{"formula": "Ga3AlBAs5", "sg": "Cm", "xc": "WC", "mean electron effective mass [m_e]": 0.28}